DFT results

BaAg2Ge3 (P6/mmm)
functional: r²SCAN+SOC
average DOS within approximately ±0.2 eV of the Fermi level: 0.422 states/eV per atom

Ga4N2PAs (Cm)
functional: HSE06
average DOS within approximately ±0.2 eV of the Fermi level: 0.058 states/eV per atom

PbZnSeTe (P3m1)
functional: PET-OMAD-S (machine-learned potential)
lowest q = 0 optical phonon frequency ν_opt (minus sign if imaginary): 20.48 cm^-1

V5W2 (R-3m)
functional: HSE12s+SOC
calculated band gap: 0.0 eV